Computed values

SiO2 (amorphous, 4.1 surface OH per nm²), surface O atom (bonded to Si, and to Mo of the adsorbate; level with the adsorbate-free surface's top heavy atom) beside the adsorbed product of the step O-H* + O-MoCl4* → (O)2MoCl3* + HCl (earlier: MoCl5 binds at O-H and loses Cl as HCl), at a coverage of 0.69/nm²
functional: HSE06 ΔSCF on r2SCAN+rVV10 geometries
remark: its lab check passed, but had no case like this; one small patch, and a learned potential made the glass; the surface is metastable, as it has a lower form; the product may have lower forms
O 1s core-level binding energy (CLBE, from the surface's pre-adsorption vacuum level, aligned to one measured peak): 538.79 eV
ΔBE(O 1s) vs. the substrate peak: 0.62 eV

VN (P-6m2), La dissolved, chemical potentials bounded by the elemental phases or spontaneous vacancy formation, competing compounds not considered
functional: RPBE on r2SCAN geometries
remark: the same calculation in r2SCAN missed its lab check; this route is in doubt
activation energy for V-vacancy-mediated diffusion at equilibrium under V-rich conditions, referenced to the most stable site: 5.20 eV
activation energy for V-vacancy-mediated diffusion at equilibrium under N-rich conditions, referenced to the most stable site: 3.25 eV

Al2Sc (Fd-3m), free-standing (110) nanofilm (thickness 0.36 nm), 3-atomic-layer slab, Al termination on both surfaces, 300 K, current ∥ [001]
functional: PBEsol on rescaled r2SCAN geometries
remark: not checked against measurements
G_ball/W: 3.35 G₀/nm
area-normalized ballistic conductance: 0.732 ×10¹⁵ S/m²
ballistic conductance per unit area relative to bulk: 1.37
conductivity ratio σ/σ_bulk assuming equal, constant relaxation times: 1.27
majority-spin fraction of the ballistic conductance: 50 %

gaseous Mo(CH3)Br3
functional: ωB97M-V//ωB97X-D3(BJ)
2S+1 (ground state): 3

fluorinated wurtzite ZnO(10-10) slab, 11.9 F per nm², Ga atom (in C2H6Ga; bonded to 2 C, and to F and O of the surface) of reacted GaMe3 (split into C2H6Ga (on F and O) and CH3 (on Zn)), at a coverage of 0.75/nm²
functional: r2SCAN ΔSCF on r2SCAN+rVV10 geometries
remark: not checked against measurements; the surface is metastable, as it has a lower form; other products may be lower
shift in gallium 2p3/2 core-electron binding energy (ΔCEBE) from Ga bonded to 3 C in the free Ga(CH₃)₃ molecule: 0.40 eV
Ga 2p3/2 ΔEi, initial-state part, relative to Ga bonded to 3 C in gaseous TMGa: 1.33 eV
screening contribution to the Ga 2p3/2 binding-energy shift relative to gas-phase TMGa (Ga bonded to 3 C): -0.93 eV

the reaction AlH(CH3)2F* → AlH(CH3)F* + CH3* on Al/Ru-terminated RuAl(110)
functional: rev-vdW-DF2
breaking Al-C bond distance at the TS: 2.12 Å
magnitude of the imaginary frequency at the transition state in the rigid-slab approximation: 41 cm-1
net charge on the adsorbate at the saddle point (Bader partitioning): -0.48 e
E_ZPE(TS) − E_ZPE(IS): -0.07 eV

anatase TiO2 (I41/amd), Cr migration by the interstitial mechanism, path: the lowest for long-range travel, charge +3
functional: HSE06
remark: a rival form or path lies close; the supercell may bias an open shell's anisotropy; not checked against measurements
slope of migration energy vs. tensile biaxial strain in the (001) plane: 57 meV/%
min. dE_m/dε over orientations (uniaxial stress ∥ [100], tensile ε > 0): -46 meV/%
(∂Em/∂ε)_max over orientations, uniaxial stress along [100], tension positive: 91 meV/%

protolysis reaction PtF6(g) + (CH3)2NNH2(g) → Pt(CH3N(CH3)NH)F5(g) + HF(g)
functional: ωB97M-V//ωB97X-D3(BJ)
remark: this method missed its lab check on activation energies; one step's saddle wasn't found in DFT; strong spin-orbit coupling is left out
relative enthalpy ΔH of the singlet TS in step 2 of 2 at 298 K (separated reactants as zero): -459.6 kJ mol⁻¹

HfO2 (Pca21), substitutional Ti on the Hf site paired with substitutional Y on the Hf site, charge 0, spin 1/2, about C1 symmetry, nucleus: Ti with 7 O at 1.88 to 2.29 Å, part of the defect, 2.15 Å from the atom with the most spin
functional: PBEsol on HSE06 geometries
remark: transition-metal guests' couplings missed their lab check; a lower, rearranged state exists; the electron may be partly the host's own; the orbital term is left out, and may be large
⁴⁷Ti anisotropic hyperfine coupling b (A∥ = a + 2b): 0.00 MHz

zircon-type HfSiO4, Si on the Hf site paired with substitutional Y on the Hf site, charge 0, spin 1/2, about Cs symmetry, nucleus: Hf with 8 O at 2.08 to 2.29 Å, 4.13 Å from the atom with the most spin
functional: PBEsol on HSE06 geometries
remark: a lower, rearranged state exists; the isotropic part lacks core polarization
¹⁷⁷Hf Fermi contact hyperfine interaction: -1.63 MHz
¹⁷⁷Hf anisotropic hyperfine parameter b (A∥ = a + 2b): 0.17 MHz

SiH4 on the Si-terminated (111) surface of NiSi2 precovered with 15.6 Ni/nm², periodic surface cell of 1.15 square nanometres
functional: optB88-vdW//rev-vdW-DF2
remark: the same calculation in rev-vdW-DF2 missed its lab check on clean surfaces; it binds differently on the clean surface
adsorption energy difference from the bare surface (positive if weaker): -1.02 eV

isolated Ir adatom at the A-type step (square microfacet) of Ag(111)
functional: transition-state theory on r2SCAN+rVV10
remark: this method missed its lab check on barriers; the adatom is metastable, as it's lower once it enters or rearranges the surface; only a scale, as the barrier is under 3 kT
terrace hopping rate per path at 100 °C: 8.6e+10 s⁻¹
terrace hopping rate per path at 250 °C: 1.9e+11 s⁻¹
terrace hopping rate per path at 400 °C: 3e+11 s⁻¹